HLE17 gives hexagonal SrAg$_{3}$Al$_{2}$ (#191) (uniaxial [0001] strain of +3%, laterally clamped) a density of states within about 0.2 eV of the Fermi level of 0.490 states/eV per atom.
r²SCAN gives rhombohedral Au$_{2}$SnSb$_{2}$ (#166) (+3% biaxial strain in (0001), no Poisson relaxation) a density of states within about 0.2 eV of the Fermi level of 0.449 states/eV per atom, an energy relative to the unstrained cell of 21.48 meV/atom and a mean in-plane stress, positive in tension of 4.391 GPa.
r²SCAN gives tetragonal CoCuAuNi$_{2}$ (#99) (+1.6% (001) biaxial strain) a density of states within about 0.2 eV of the Fermi level of 0.863 states/eV per atom, a spin polarisation near the Fermi level of -64.19 %, a largest spin moment on one atom of 2.071 μB, an energy relative to the unstrained cell of 1.315 meV/atom and a mean in-plane stress, positive in tension of 1.079 GPa.
optB88-vdW predicts that monoclinic Ti$_{2}$VSe$_{6}$ (#12) (in the Mo$_{2}$VSe$_{6}$ lattice) (remark: doubtful: a missing or small moment may come from starting with too little spin, or none) has a density of states within about 0.2 eV of the Fermi level of 0.618 states/eV per atom.
r2SCAN+rVV10 gives tetragonal NbCrN (#129) a density of states within about 0.2 eV of the Fermi level of 0.380 states/eV per atom.
r²SCAN gives TiNi4Pt5 (P4/mmm) a density of states within about 0.2 eV of the Fermi level of 0.995 states/eV per atom, a spin polarisation near the Fermi level of -48.58 % and a largest spin moment on one atom of 0.922 μB.
DFT-LDA gives LaAu (P63/mmc) (on the lattice of LaPt) a density of states within about 0.2 eV of the Fermi level of 1.209 states/eV per atom and a mean Fermi velocity of 3.124 10⁵ m/s.
GGA-PBEsol predicts that Sr2RuS4 (I4/mmm) has a density of states within about 0.2 eV of the Fermi level of 0.669 states/eV per atom.
r2SCAN+rVV10 gives tetragonal Ti$_{4}$TaAl$_{5}$ (#123) (-1.6% (001) biaxial strain) a density of states within about 0.2 eV of the Fermi level of 0.691 states/eV per atom.
r²SCAN gives A15 Mo3Pt (Pm-3n) (at 20 GPa) a density of states within about 0.2 eV of the Fermi level of 0.918 states/eV per atom.
GGA-PBEsol gives tetragonal Pt$_{5}$CuP (#123) (+0.75% (001) biaxial strain) a density of states within about 0.2 eV of the Fermi level of 0.798 states/eV per atom, an energy relative to the unstrained cell of 1.758 meV/atom and a mean in-plane stress, positive in tension of 2.449 GPa.
HSE predicts that CsCl-type NiHf has a density of states within about 0.2 eV of the Fermi level of 0.631 states/eV per atom, a mean Fermi velocity of 6.136 10⁵ m/s, a shear modulus (Hill average) of 36.60 GPa, a Young's modulus (Hill average) of 102.0 GPa, an elastic constant C11 of 199.3 GPa and an elastic constant C12 of 140.0 GPa.
r²SCAN predicts that monoclinic RhCo$_{6}$ (#12) (+0.5% (001) biaxial strain) has a density of states within about 0.2 eV of the Fermi level of 0.766 states/eV per atom, a spin polarisation near the Fermi level of -60.25 %, a largest spin moment on one atom of 1.956 μB, an energy relative to the unstrained cell of 0.609 meV/atom and a mean in-plane stress, positive in tension of 1.965 GPa.
PBEsol+SOC gives VPbGe (P3112) a density of states within about 0.2 eV of the Fermi level of 0.721 states/eV per atom, a largest spin moment on one atom of 0.407 μB and a largest orbital moment on one atom, in size of 0.003 μB.
DFT-LDA gives tetragonal NbPt$_{8}$ (#139) a density of states within about 0.2 eV of the Fermi level of 0.893 states/eV per atom.
r2SCAN+D3(BJ) gives trigonal HgS (#152) a density of states within about 0.2 eV of the Fermi level of 0.294 states/eV per atom.